First-principles data

intermetallic Mn₃InAl₅ (P4/nmm, No. 129) was studied in DFT (r2SCAN), where its formation energy from the elements equals -0.17 eV/atom. MoAgAsS (R3m) was studied in r²SCAN+rVV10, where its formation energy from the elements equals -0.38 eV/atom. Within r²SCAN+rVV10, HgIn2Te3I2 (C2) is found to have a formation energy from the elements of -0.41 eV/atom. intermetallic ScTi₂Mn (I4/mmm, No. 139) was studied in DFT (r2SCAN), where its formation energy from the elements equals -0.04 eV/atom. Within hybrid DFT (HSE06), ZnMn4O5 (I-4) is found to have a formation energy from the elements of -1.83 eV/atom. lead zirconium oxide (Pb₃ZrO₅) (P4/nmm, No. 129) was studied in r²SCAN+rVV10, where its formation energy from the elements equals -2.03 eV/atom. vanadium nickel antimonide (VNiSb) (I4/mmm, No. 139) was studied in DFT (r2SCAN), where its formation energy from the elements equals -0.25 eV/atom. barium tin carbide (Ba₄SnC₃) (P2₁/m, No. 11) was studied in DFT (r2SCAN), where its formation energy from the elements equals -0.34 eV/atom. Within DFT (r2SCAN), nickel palladium thallium hydride (NiPd₁₁Tl₄H₃) (Pmmm, No. 47) (non-spin-polarized) is found to have a formation energy from the elements of -0.22 eV/atom. scandium iridium sulfide (ScIrS₃) (R-3, No. 148) was studied in r²SCAN+rVV10, where its formation energy from the elements equals -1.30 eV/atom. In experiments on VO(PO4) (phase not stated), the formation enthalpy is -1658.5 kJ/mol (298 K). VO(PO4) (Cmcm) was studied in r²SCANh, where its formation energy from the elements equals -2.36 eV/atom. CaGeP (P4/nmm, No. 129) was studied in DFT (r2SCAN), where its formation energy from the elements equals -0.79 eV/atom. Ti3Ag2Ge3 (C2/m) (no spin) was studied in DFT (r2SCAN), where its formation energy from the elements equals -0.41 eV/atom. Hf₂CO₂ (Pmn2₁, No. 31) was studied in r²SCAN+rVV10, where its formation energy from the elements equals -2.70 eV/atom. Within r²SCAN+U, strontium iron oxide (SrFe₂O₅) (Cmmm, No. 65) is found to have a formation energy from the elements of -1.79 eV/atom. cobalt niobium molybdenum sulfide (Co₂NbMoS₆) (C2/m, No. 12) was studied in r²SCAN+rVV10, where its formation energy from the elements equals -0.88 eV/atom. sodium tungsten oxide (Na₄WO₅) (C2/c, No. 15) was studied in DFT (r2SCAN), where its formation energy from the elements equals -2.10 eV/atom. Within DFT (r2SCAN), tantalum molybdenum carbide (Ta₃Mo₃C) (P4/mmm, No. 123) is found to have a formation energy from the elements of -0.33 eV/atom. Nd4Cu5O11 (C2/m) was studied in r²SCAN+U, where its formation energy from the elements equals -2.24 eV/atom. Ba3YInSb4 (P212121) was studied in hybrid DFT (HSE06), where its formation energy from the elements equals -1.06 eV/atom. tungsten nickel phosphide (WNi₃P₄) (P2₁/m, No. 11) was studied in r²SCAN+rVV10, where its formation energy from the elements equals -0.44 eV/atom. GaMoSbSe₅ (P1, No. 1) was studied in r²SCAN+rVV10, where its formation energy from the elements equals -0.55 eV/atom. Within DFT (r2SCAN), BaTa5Ni3 (C2/m) is found to have a formation energy from the elements of -0.12 eV/atom. strontium cobalt palladium oxide (Sr₂CoPdO₄) (I4/mmm, No. 139) was studied in hybrid DFT (HSE06), where its formation energy from the elements equals -1.93 eV/atom. Within DFT (r2SCAN), strontium magnesium platinum oxide (Sr₃MgPtO₆) (R-3c, No. 167) is found to have a formation energy from the elements of -2.50 eV/atom. Sc₆Ni₁₂Cu₆Ga₁₄Ge (R3, No. 146) was studied in DFT (r2SCAN), where its formation energy from the elements equals -0.49 eV/atom. Within r²SCAN+rVV10, magnesium tungsten selenide (Mg₂WSe₄) (P2, No. 3) is found to have a formation energy from the elements of -1.02 eV/atom. tantalum cobalt arsenide (TaCo₂As₃) (P-6m2, No. 187) was studied in r²SCAN+rVV10, where its formation energy from the elements equals -0.33 eV/atom. Within DFT (r2SCAN), CuIn₂Ge₂N₅ (Cmc2₁, No. 36) is found to have a formation energy from the elements of -0.06 eV/atom. Ba2La4Al3Ti2WO18 (P-3) was studied in hybrid DFT (HSE06), where its formation energy from the elements equals -3.19 eV/atom. Li2SrCr2Se5 (P21/m) was studied in DFT (r2SCAN), where its formation energy from the elements equals -1.31 eV/atom. intermetallic Fe₂PdAg (P4/nmm, No. 129) was studied in DFT (r2SCAN), where its formation energy from the elements equals -0.07 eV/atom.